Computed values

crystal; system; theory; remark; result
bare W(100); one impact of a neutral 25 eV He atom, incident along the normal, on a line that passes 0.70 Å from W at the top and 1.57 Å from W 1.5 Å below the top, slab at 0 K, at the moment of the greatest force on the projectile; r2SCAN molecular dynamics; one trajectory, not a mean; "force on the bombarding species 68.6 eV/Å; distance between the projectile and the nearest W atom 1.09 angstrom; projectile depth coordinate measured from the host's highest atom (positive into the solid) -0.75 angstrom; instantaneous projectile kinetic energy 9.94 eV"
Si(100)-(2×1):F with one F per dimer Si atom; one impact of a neutral 50 eV Ar atom, incident along the normal, on a line that passes 1.31 Å from Si 2.5 Å below the top and 0.63 Å from Si 3.9 Å below the top, slab at 0 K, at the moment of the greatest force on the projectile; r2SCAN molecular dynamics; one trajectory, not a mean; "force on the bombarding species 51.1 eV/Å; distance between the projectile and the nearest Si atom 1.44 angstrom; projectile depth coordinate measured from the host's highest atom (positive into the solid) 2.67 angstrom; instantaneous projectile kinetic energy 13.98 eV"
bare Pt(111); one impact of a neutral 14.3 eV Xe atom, incident at 45° from the normal, on a line that passes 1.09 Å from Pt at the top and 1.00 Å from Pt at the top, slab at 0 K, at the moment of the greatest force on the projectile; r2SCAN molecular dynamics; one trajectory, not a mean; "force on the bombarding species 25.1 eV/Å; distance between the projectile and the nearest Pt atom 1.98 angstrom; projectile depth coordinate measured from the host's highest atom (positive into the solid) -1.76 angstrom; instantaneous projectile kinetic energy 6.08 eV"